First-principles data

Task: estimate the r2SCAN result for a-Se-Sb-As (21 at.% Sb and 10 at.% As, balance Se).
Answer: zero-frequency dielectric constant 13.905

Q: What does r2SCAN give for a-Bi-Te-O (cation ratio Bi:Te = 28:72) (remark: a learned potential made the glass)?
A: The zero-frequency dielectric constant is 22.362.

Q: What does r2SCAN give for a-SiC0.136 (ρ = 2.257 g/cm³) (remark: a learned potential made the glass)?
A: The zero-frequency dielectric constant is 17.655.

Q: What does r2SCAN give for amorphous Sb16Te70Se14?
A: The zero-frequency dielectric constant is 37.516.

Task: estimate the r2SCAN result for a-Bi-La-Nb-O (cation ratio Bi:La:Nb = 64:21:15) (remark: a learned potential made the glass).
Answer: zero-frequency dielectric constant 26.205

Task: estimate the r2SCAN result for a-Ta-Bi-Al-W-O (cation ratio Ta:Bi:Al:W = 67:21:6:6) (remark: a learned potential made the glass).
Answer: zero-frequency dielectric constant 20.383

Q: What does r2SCAN give for amorphous Bi63Te37 oxide (remark: a learned potential made the glass)?
A: The zero-frequency dielectric constant is 25.907.